First-principles data

free-standing (010) slab of polar orthorhombic (Pca21) HfO2 with 2 cation layers, polar axis c, in-plane lattice relaxed, with areas as cut, bare by r²SCAN+rVV10 (remark: not checked against measurements) => polymorph energy of the bulk from which the slab was cut, measured from the monoclinic (P21/c) bulk 44.8 meV per cation
SiO2 on (001) silicon (model 2), regular Si-Si bond with added H and Cl (charge 0; 1.0 Å into the Si from the interface; nearest its centre are Si at 1.2 Å, O at 1.4 Å and O at 1.5 Å) in a stack by PBEsol on HSE06 geometries (remark: atoms' shifts narrowly missed their lab check; one small model of the interface) => initial-state O 1s binding energy shift due to the defect, for a single atom 5.4 Å from the defect centre -0.05 eV, initial-state Si 2p binding energy shift due to the defect, for a single atom 5.5 Å from the defect centre -0.36 eV, initial-state Si 2p binding energy shift due to the defect, for a single atom 5.9 Å from the defect centre -0.01 eV
the reaction AlH2(CH2CHCH2)* → AlH(CH2CHCH2)* + H* on Al/Rh-terminated RhAl(110) by harmonic transition-state theory on r²SCAN+rVV10//rev-vdW-DF2 (remark: the same calculation in rev-vdW-DF2 missed its lab check on barriers) => log10 of the forward rate constant in s⁻¹ at 200 °C 12.8, log10 of the forward rate constant in s⁻¹ at 300 °C 12.8, log10 of the forward rate constant in s⁻¹ at 400 °C 12.9, log10 of the reverse rate coefficient in s⁻¹ per surface site at 300 °C, for unit coverages of the reacting species 12.0, log10 of the reactive sticking coefficient at 300 °C 0.0
clean (110) surface of molybdenum, MoO2Cl2 adsorbed on a full inhibitor layer of benzotriazole (bound by benzotriazole → C6H5N3*; 2.0 per nm²), less one molecule per cell,, 1.54 nm² cell by transition-state theory on optB88-vdW//r²SCAN+rVV10 (remark: not checked against measurements; with estimated vibrations) => Arrhenius desorption activation energy of the intact molecule at 400 °C 4.35 eV, decadic logarithm of the molecular desorption rate constant in s⁻¹ at 250 °C -23.8, decadic logarithm of the molecular desorption rate constant in s⁻¹ at 400 °C -14.4, decadic logarithm of the molecular desorption rate constant in s⁻¹ at 550 °C -8.5
chlorine interstitial in low-density a-InGaZnO4 with a density of 4.75 g cm⁻³, Fermi level at the conduction band minimum, against ½Cl2 by HSE06 (relaxed in HSE06) (remark: a learned potential made the glass; not checked against measurements) => formation energy spread (1σ) over sites at charge -1 0.42 eV
Si(nPr)Cl3 adsorbed on Si0.5Ge0.5(100)-(2×1), with one H on each dimer atom, coverage 0.82 per nm², intact by r²SCAN+rVV10 (remark: not checked against measurements; one random arrangement of the alloy) => electronic adsorption energy ΔE_ads, exothermic negative -0.42 eV
AlH2Cp adsorbed on Al/Ni-terminated NiAl(110) by rev-vdW-DF2 (remark: some starts fell apart, so it may be short-lived) => change in zero-point energy upon adsorption 0.01 eV, net adsorbate charge (Bader partitioning of the electron density) 0.36 e, adsorption-induced work function shift Δφ for a surface area of 0.94 nm² per adsorbate -0.54 eV, highest unscaled harmonic adsorbate frequency ω_max 3141 cm-1
the gas-phase dissociative ionization e⁻ + Si(OH)2(OEt)2 → Si(OH)2(OEt)⁺ + OEt + 2 e⁻ by r²SCAN-D4//ωB97X-D3(BJ) (remark: not checked against measurements; a structure keeps a stray imaginary mode) => thermochemical reaction threshold ΔE(0 K) 11.42 eV
the aqueous cleavage of the Si-O bond of Si(OH)3-OSiH3 (a cluster model of SiO2) by water, 6 further explicit waters, in pure water, associative path by ωB97M-V/SMD//B3LYP-D4 (remark: this method missed its lab check; in ωB97M-V/SMD it lies below a neighboring minimum, so is no barrier from that side) => G_rel of the Si–O bond-forming, H-transfer transition state TS1 (25 °C, zero at separated reactants) 65.1 kJ/mol, free energy of the hydrogen-transfer transition state TS2 with respect to the isolated reactants at 25 °C 74.6 kJ/mol, Gibbs energy ΔG of the Si–O bond-breaking transition state TS3 at 25 °C referenced to infinitely separated reactants 70.6 kJ/mol
single Al adatom on clean Si(100)-p(2×2) with buckled dimers by r²SCAN+rVV10 (remark: this method missed its lab check on metal adatoms; may depend on the cell and k-mesh) => E_ads (vs. isolated atom, negative = bound) -3.210 eV
reaction ZrI3* → ZrI2* + I* on Si-terminated ZrSi2(021) (axes c < a < b) by r²SCAN+rVV10//rev-vdW-DF2 (remark: the same calculation in rev-vdW-DF2 missed its lab check) => activation energy (Ea) relative to the adsorbed reactant state 0.50 eV
a-InGaZnO (In:Ga:Zn = 1:3:2), In atom (bonded to 5 O; 2.23 Å from the defect) at an O vacancy (charge 0; the missing O was bonded to 2 In and 1 Ga; nearest metals Ga at 1.6 Å, In at 1.7 Å, In at 2.2 Å, Zn at 2.7 Å and Ga at 2.7 Å) by HSE06 on r²SCAN geometries (remark: such values missed their lab check, which had only other elements; a learned potential made the glass; the sign means little, as η is near 1) => C_Q(¹¹⁵In) 214 MHz